bcc Mo Σ17 (1 -5 5)/(-7 -1 1) asymmetric grain boundary (61.9°) with interstitial C (position 1 in the MLIP stability order of 64 sites (most stable = 1), coverage of 0.71 solute atoms per nm²) was studied in DFT-r2SCAN, where its shortest C-Mo distance equals 2.09 Å, its Bader charge of the C solute equals -1.55 e and its Voronoi volume of the C solute equals 10.4 Å³.